Simulation summary

r2SCAN+rVV10 predicts that the (103) surface of Sr4SbAsO in I4mm (remark: may be polar) has a surface formation energy of 0.94 J/m^2.